PET-OMat-S (machine-learned potential) gives the (110) face of Ti4CN3 in P4/mmm, No. 123 (4.3 Å thick) a surface energy of 1.35 J/m2. GGA-PBE predicts that InAlGa2As4 in P-42m has a volume of 25.1 Å³/atom. rVV10 predicts that the (001) face of Ti2NbN3 in I4/mmm, No. 139 (6.4 Å thick) has a density of states within about 0.2 eV of the Fermi level of 0.409 states/eV per atom. LDA gives NbNiAl2 in I-4m2, No. 119 (remark: doubtful: it includes the strain energy of another functional's geometry) a formation energy of -0.26 eV/atom.